{"formula": "VW3Se8", "sg": "#25", "xc": "SCAN+rVV10", "remark": "doubtful: a missing or small moment may come from starting with too little spin, or none", "electronic density of states near the Fermi level (within about 0.4 eV) [states/eV per atom]": 0.269}
{"formula": "Ru3CoNi2Al6", "sg": "I4/mmm", "case": "neutral Al-on-Ru antisite (site 2 of 2), 24-atom cell", "xc": "DFT-HSE06", "electronic density of states near the Fermi level (within about 0.4 eV) [states/eV per atom]": 0.215}
{"formula": "Ti7CN6", "sg": "#12", "xc": "MS0", "electronic density of states near the Fermi level (within about 0.4 eV) [states/eV per atom]": 0.380}
{"formula": "Cu2Sb-type MnAlGe", "sg": "#129", "case": "substitutional ruthenium impurity at the manganese site, 1 out of 8", "xc": "DFT-PBEsol", "electronic density of states near the Fermi level (within about 0.4 eV) [states/eV per atom]": 0.525, "spin polarization near the Fermi level [%]": -40.70, "net spin magnetic moment per cell [Bohr magnetons]": 12.3, "largest local magnetic moment (spin contribution) [Bohr magnetons]": 1.906}
{"formula": "CuIn2Bi2", "sg": "#15", "case": "substitutional magnesium impurity at the indium site, 1 out of 12", "xc": "DFT-r2SCAN", "electronic density of states near the Fermi level (within about 0.4 eV) [states/eV per atom]": 0.385}
{"formula": "CrSi4P4", "sg": "P1", "xc": "DFT-r2SCAN", "electronic density of states near the Fermi level (within about 0.4 eV) [states/eV per atom]": 0.188, "largest local magnetic moment (spin contribution) [Bohr magnetons]": 2.250}
{"formula": "Sr8ZnBi5", "sg": "#82", "xc": "r2SCAN+SOC", "electronic density of states near the Fermi level (within about 0.4 eV) [states/eV per atom]": 0.408}
{"formula": "IrCuAl2", "sg": "#67", "case": "substitutional lead impurity at the iridium site, 25% Pb-doped", "xc": "DFT-HSE06", "electronic density of states near the Fermi level (within about 0.4 eV) [states/eV per atom]": 0.214}
{"formula": "NbWIrO9", "sg": "P3", "xc": "DFT-r2SCAN", "electronic density of states near the Fermi level (within about 0.4 eV) [states/eV per atom]": 0.326}
{"formula": "Ga2Al3N3P2", "sg": "#160", "xc": "MS-PBEl", "electronic density of states near the Fermi level (within about 0.4 eV) [states/eV per atom]": 0.064}
{"formula": "ordered HfSe1.75Te0.25", "sg": "#156", "case": "neutral vacant hafnium site (site 4 of 4), calculated in a cell of 36 atoms", "xc": "rev-vdW-DF2", "electronic density of states near the Fermi level (within about 0.4 eV) [states/eV per atom]": 0.351}
{"formula": "Sc2Ti2Sn2O", "sg": "I4/mmm", "xc": "DFT-PBEsol", "electronic density of states near the Fermi level (within about 0.4 eV) [states/eV per atom]": 0.827}
{"formula": "Y6GeTe3Se2", "sg": "#12", "case": "substitutional iodine impurity at the tellurium site (site 1 of 2), 1 out of 9", "xc": "N12", "electronic density of states near the Fermi level (within about 0.4 eV) [states/eV per atom]": 0.423}
{"formula": "ZrIr2Cu", "sg": "#123", "case": "neutral carbon at an interstitial site, calculated in a cell of 32 atoms", "xc": "rev-vdW-DF2", "electronic density of states near the Fermi level (within about 0.4 eV) [states/eV per atom]": 0.459}
{"formula": "TaPt4", "sg": "#12", "xc": "DFT-r2SCAN", "electronic density of states near the Fermi level (within about 0.4 eV) [states/eV per atom]": 0.931}
{"formula": "Mn3Fe3Pt2Ni2", "sg": "#99", "case": "substitutional aluminum impurity at the iron site (next to 8 Fe and 4 Mn), 16.7% Al-doped", "xc": "TASK", "electronic density of states near the Fermi level (within about 0.4 eV) [states/eV per atom]": 0.483, "spin polarization near the Fermi level [%]": -41.32, "net spin magnetic moment per cell [Bohr magnetons]": 41.73, "largest local magnetic moment (spin contribution) [Bohr magnetons]": 3.984}
{"formula": "Mg2Rh5CoB2", "sg": "P4/mbm", "case": "Li substituting for Mg, 1 in 8", "xc": "DFT-r2SCAN", "electronic density of states near the Fermi level (within about 0.4 eV) [states/eV per atom]": 0.410, "spin polarization near the Fermi level [%]": -22.62, "net spin magnetic moment per cell [Bohr magnetons]": 12.8, "largest local magnetic moment (spin contribution) [Bohr magnetons]": 2.337}
{"formula": "CoPtGe2", "sg": "#11", "case": "substitutional iron impurity at the cobalt site, 1 out of 8", "xc": "r2SCAN+rVV10", "electronic density of states near the Fermi level (within about 0.4 eV) [states/eV per atom]": 0.311}
{"formula": "Sc2AlSi2", "sg": "#12", "case": "substitutional antimony impurity at the silicon site, 1 out of 12", "xc": "optB86b-vdW", "electronic density of states near the Fermi level (within about 0.4 eV) [states/eV per atom]": 0.458}
{"formula": "V2Ti2MoC5", "sg": "#160", "case": "neutral titanium-on-vanadium antisite (site 2 of 2), calculated in a cell of 40 atoms", "xc": "r2SCAN+SOC", "remark": "doubtful: the cells may differ in a second way, such as a distortion that only some of them made, so their differences needn't come from the stated change", "electronic density of states near the Fermi level (within about 0.4 eV) [states/eV per atom]": 0.361}
{"formula": "Ba3Sr2Sb3", "sg": "#193", "case": "substitutional calcium impurity at the strontium site, 1 out of 12", "xc": "DFT-r2SCAN", "electronic density of states near the Fermi level (within about 0.4 eV) [states/eV per atom]": 0.378}
{"formula": "La2Ir4GaAs3", "sg": "P-4m2", "xc": "DFT-r2SCAN", "electronic density of states near the Fermi level (within about 0.4 eV) [states/eV per atom]": 0.531}
{"formula": "Sr2CaRuO6", "sg": "#14", "case": "substitutional bismuth impurity at the ruthenium site, 1 out of 4", "xc": "GAM", "electronic density of states near the Fermi level (within about 0.4 eV) [states/eV per atom]": 0.305, "spin polarization near the Fermi level [%]": 84.63, "net spin magnetic moment per cell [Bohr magnetons]": 5, "largest local magnetic moment (spin contribution) [Bohr magnetons]": 1.174}
{"formula": "USbTe", "sg": "#129", "case": "neutral hydrogen at an interstitial site, calculated in a cell of 24 atoms", "xc": "DFT-PBEsol", "electronic density of states near the Fermi level (within about 0.4 eV) [states/eV per atom]": 2.053, "spin polarization near the Fermi level [%]": 86.55, "net spin magnetic moment per cell [Bohr magnetons]": 19.6, "largest local magnetic moment (spin contribution) [Bohr magnetons]": 2.312}
{"formula": "FeRhNi6", "sg": "#187", "case": "neutral iron-on-nickel antisite (site 2 of 2), calculated in a cell of 24 atoms", "xc": "mBEEF", "electronic density of states near the Fermi level (within about 0.4 eV) [states/eV per atom]": 0.837, "spin polarization near the Fermi level [%]": -59.38, "net spin magnetic moment per cell [Bohr magnetons]": 27.99, "largest local magnetic moment (spin contribution) [Bohr magnetons]": 3.203}
{"formula": "MgRh2In", "sg": "#123", "xc": "r2SCAN+SOC", "electronic density of states near the Fermi level (within about 0.4 eV) [states/eV per atom]": 0.338}
{"formula": "D019 MoIr3", "xc": "DFT (LDA)", "electronic density of states near the Fermi level (within about 0.4 eV) [states/eV per atom]": 0.657}
{"formula": "YNi4Sb2", "sg": "#136", "xc": "DFT-r2SCAN", "electronic density of states near the Fermi level (within about 0.4 eV) [states/eV per atom]": 0.755}
{"formula": "Y5Ge6", "sg": "Cmmm", "case": "Ga substituting for Ge (9-fold site), 8.33% Ga", "xc": "DFT-PBEsol", "electronic density of states near the Fermi level (within about 0.4 eV) [states/eV per atom]": 0.457}
{"formula": "Mg3Pd12Al", "sg": "#123", "xc": "mBEEF", "electronic density of states near the Fermi level (within about 0.4 eV) [states/eV per atom]": 0.802}
{"formula": "TiMnRuAl", "sg": "F-43m", "case": "Zn substituting for Mn, 1 in 8", "xc": "DFT-r2SCAN", "remark": "doubtful", "electronic density of states near the Fermi level (within about 0.4 eV) [states/eV per atom]": 0.700, "spin polarization near the Fermi level [%]": -25.37, "net spin magnetic moment per cell [Bohr magnetons]": 21.59, "largest local magnetic moment (spin contribution) [Bohr magnetons]": 3.615}
{"formula": "Ba2Sr3Ga5Sn", "sg": "P-6m2", "case": "Sb substituting for Sn, 1 in 4", "xc": "r2SCAN+SOC", "remark": "doubtful", "electronic density of states near the Fermi level (within about 0.4 eV) [states/eV per atom]": 0.266}